Computed values

the CsCl-type RuAl(110) / CsCl-type IrAl(110) junction (from bottom to top, strain no more than 0.2%, close-packed rows aligned) was studied in r2SCAN (remark: this method missed its lab check; an idealized interface; it has moments that may be an artifact), where its work of adhesion (between the lower RuAl and the upper IrAl) equals 4.94 J/m².